First-principles data

| compound | symmetry | system | functional | remark | result |
|---|---|---|---|---|---|
| Mg2ZrRh | C2/m | neutral Rh vacancy, 32-atom cell | SCAN+rVV10 | - | density of electronic states g(E) within roughly 0.4 eV on either side of the Fermi level 0.559 states/eV per atom |
| AuPtSr2N | #123 | neutral native Au interstitial, 30-atom simulation cell | hybrid DFT (HSE06) | - | density of electronic states g(E) within roughly 0.4 eV on either side of the Fermi level 0.344 states/eV per atom |
| PtIrFeV | #47 | - | DFT (r2SCAN) | doubtful | a-axis lattice constant 3.698 Å; unit cell dimension b 3.822 Å; lattice constant c 3.893 Å |
| HgCd2ZnMg2Te6 | #8 | - | hybrid DFT (HSE06) | - | atomic volume 34 Å³/atom |
| Pd2Au2AgCu2 | C2/m | - | BEEF-vdW | - | density of electronic states g(E) within roughly 0.2 eV on either side of the Fermi level 0.301 states/eV per atom |
| LaCu2P2 | I4/mmm | - | DFT (LDA) | - | density of electronic states g(E) within roughly 0.2 eV on either side of the Fermi level 0.327 states/eV per atom |
| Sr2ScBiO6 | R-3 | - | DFT (PBEsol) | - | conduction-band effective mass 0.64 m_0 |
| ZnRh2Ge | #225 | neutral vacancy on the Ge sublattice, 32-atom simulation cell, with respect to the elemental phases | DFT (PBEsol) | doubtful | energy of formation 1.3 eV |
| Bi2MnMgS4Cl2 | #12 | (010) slab, thickness t = 7.7 Å | N12-SX | not the ground state | magnetization M 0.5 μB per atom |
| Pt9In2Bi | P4/mmm | neutral Pt-on-In antisite, 24-atom cell, from the pure elements | DFT (r2SCAN) | - | energy of formation 2.4 eV |
| stannite SnHgCu2Se4 | - | Hf replacing Sn, 1 out of 4 | DFT (PBEsol) | - | computed HOMO-LUMO gap 0.000 eV |
| AuCuRb2Cl6 | #139 | - | r2SCAN+D3(BJ) | - | ΔH_f -1.3 eV per atom |
| In8CoCa2 | #123 | neutral vacancy on the Ca sublattice, 33-atom simulation cell, with respect to the elemental phases | BEEF-vdW | doubtful: it includes the strain energy of another functional's geometry | energy of formation 1.5 eV |
| TiVFeCo | F-43m | (110) surface, 8.2 Å film | DFT (r2SCAN) | doubtful | magnetization M 0.1 μB per atom |
| Pt2Co2SiGe | P4mm | - | DFT (LDA) | - | ΔH_f -0.5 eV per atom |
| BaSr7Ti8O24 | Pm-3m | neutral O vacancy (site 2 of 2), 40-atom cell | DFT (r2SCAN) | - | average outward relaxation of the first-neighbor shell around the defect 0.083 Å; maximum displacement of a host atom from its unrelaxed position 0.146 Å |
| Ag2CaSiSe4 | #23 | (100) slab, thickness t = 7.0 Å | DFT (r2SCAN) | doubtful: the cells may differ in a second way, such as a distortion that only some of them made, so their differences needn't come from the stated change | surface energy σ 0.2 J m-2 |
| Heusler AlCo2Zr | - | - | hybrid DFT (HSE06) | - | computed bandgap energy 0.0 eV |
| LiWF6 | Fm-3m | Br substituting for F, 1 in 24 | DFT (PBEsol) | doubtful: the cells may differ in a second way, such as a distortion that only some of them made, so their differences needn't come from the stated change | mean distance between the dopant and its 2 nearest neighbours 2.776 Å; atomic volume change ΔΩ/Ω_0 15.60 % |
| Ru3GeSi2 | #123 | - | PET-MAD-S 1.6 (machine-learned potential) | - | modulus of rigidity (Hill average) 121.6 GPa; polycrystalline Young's modulus (Hill) 307.8 GPa; elastic modulus C11 435.0 GPa; elastic modulus C12 112.4 GPa; elastic modulus C13 112.5 GPa; elastic modulus C33 420.2 GPa |
| ZrOTe | #129 | I replacing Te, 1 out of 8 | HSE06+D3(BJ) | - | computed HOMO-LUMO gap 0.000 eV |
| gray antimony (Sb) | - | Zr on a lattice site, 1 out of 54 | DFT (PBEsol) | - | density of electronic states g(E) within roughly 0.4 eV on either side of the Fermi level 0.320 states/eV per atom |
| NbTaZnN4 | #74 | - | DFT (PBEsol) | - | compression modulus 218 GPa |
| WYN3 | #40 | (100) slab, thickness t = 7.5 Å | hybrid DFT (HSE06) | - | surface energy σ 1.4 J m-2 |
| Mn2LaSr2O7 | #107 | neutral vacancy on the La sublattice, 48-atom simulation cell | WC | doubtful: the average over energy may be far from the value at the Fermi level itself, and can even change the other way | density of electronic states g(E) within roughly 0.4 eV on either side of the Fermi level 0.160 states/eV per atom |
| CuCs5Sb2 | #166 | (11-20) slab, thickness t = 15.9 Å | HSE03 | - | ionization energy 2.2 eV |
| TaZrHfSe6 | #156 | Te replacing Se (site 2 of 6), 1 out of 24 | r2SCAN+D3(BJ) | - | substitutional energy 1.0 eV |
| kesterite Cu2ZnSnSe4 | I-4 | - | vdW-DF3-opt2 | doubtful: the k-points may have missed a band edge, or a crossing of bands | computed HOMO-LUMO gap 0.035 eV |
| Sc2GaBN4 | P1 | - | DFT (PBEsol) | doubtful: a reported test of magnetic order or of stability may not show what is said of it | atomic volume 12 Å³/atom |
| TiN3Cl3 | #2 | - | r2SCAN+D3(BJ) | - | a-axis lattice constant 5.789 Å; lattice constant c 7.506 Å |
| Ga2Mo3B2 | #71 | - | DFT (r2SCAN) | - | atomic volume 12 Å³/atom |
| PbCoRuO6 | #149 | - | HISS | - | largest atomic spin magnetic moment 1.814 Bohr magnetons |